Computed values

With r2SCAN meta-GGA, we obtain for Y₂Ni₃PtP₄ (P-4m2, #115) a DOS at E_F of 0.35 per eV per atom.
Calculations on Ba₃Au₃Sn (C2/m, #12) with r2SCAN meta-GGA yield a (ρλ)_max (worst transport axis) of 93.4 ×10⁻¹⁶ Ω m².
Calculations on Gd2CBr2 (P-3m1) with r2SCAN+rVV10 yield an average electron effective mass of 0.37 m₀.
Calculations on RbNa2B6O10Cl (P212121) with r2SCAN meta-GGA yield an average partial charge on rubidium by Bader partitioning of 0.89 e, an average partial charge on sodium by Bader partitioning of 0.90 e, an average partial charge on boron by Bader partitioning of 2.43 e, an average partial charge on oxygen by Bader partitioning of -1.64 e and an average partial charge on chlorine by Bader partitioning of -0.86 e.
Calculations on MgAuZn₂ (I-4m2, #119) with r2SCAN meta-GGA yield an Im ε_inter at ħω = 0.5 eV of 47, an Im ε_inter at ħω = 0.75 eV of 97, an Im ε_inter at ħω = 1 eV of 85, an Im ε_inter at ħω = 1.25 eV of 45, an Im ε_inter at ħω = 1.5 eV of 29 and an Im ε_inter at ħω = 2 eV of 22.
With r2SCAN+rVV10, we obtain for Cs2Pd2UTe4 (C2/m) an average partial charge on cesium by Bader partitioning of 0.74 e, an average partial charge on palladium by Bader partitioning of -0.23 e, an average partial charge on uranium by Bader partitioning of 1.71 e and an average partial charge on tellurium by Bader partitioning of -0.68 e.
With r2SCAN+rVV10, we obtain for Cu₂GeTe₂ (C2/c, #15) an onset of interband transitions of 0.58 eV, a solar absorptance of an opaque sample of 48 %, a VLT (10 nm film) of 25 %, a hyperbolic window width of 0.00 eV and an avg. Im ε_inter for λ from 800 to 2500 nm of 19.
Calculations on Ba₂Mg₂Zn₁₅ (R-3m, #166) with r2SCAN meta-GGA yield an Im ε_inter at ħω = 0.5 eV of 126, an Im ε_inter at ħω = 0.75 eV of 72, an Im ε_inter at ħω = 1 eV of 59, an Im ε_inter at ħω = 1.25 eV of 55, an Im ε_inter at ħω = 1.5 eV of 43 and an Im ε_inter at ħω = 2 eV of 28.
Calculations on Sc₂HfZr (R3m, #160) with r2SCAN meta-GGA yield an average partial charge on scandium by Bader partitioning of 1.02 e, an average partial charge on hafnium by Bader partitioning of -1.11 e and an average partial charge on zirconium by Bader partitioning of -0.93 e.
Calculations on ZnCl2 (P21/c) with r2SCAN+rVV10 yield a valence-band separation E_v1 − E_v2 of 0.00 eV.
Calculations on C₁₅H₁₂N₄ (P-1, #2) with r2SCAN+rVV10 yield an occupation n_2p per C atom of 2.8, a band center ε_2p − E_VBM of occupied C states of -4.16 eV, an occupation n_1s per H atom of 0.7, a band center ε_1s − E_VBM of occupied H states of -4.66 eV, an occupation n_2p per N atom of 3.5 and a band center ε_2p − E_VBM of occupied N states of -2.59 eV.
With r2SCAN meta-GGA, we obtain for Na₂LaSmS₄ (P2/m, #10) an electron density-of-states effective mass of 0.82 m₀, a conduction band effective density of states N_c at 300 K of 1.9e+19 cm^-3, an energy difference between the first and second conduction bands of 0.08 eV, a hole effective mass m_p* of 1.6 m₀, an effective hole mass for density of states calculations of 4.8 m₀ and a 300 K effective density of valence-band states N_V of 2.6e+20 cm^-3.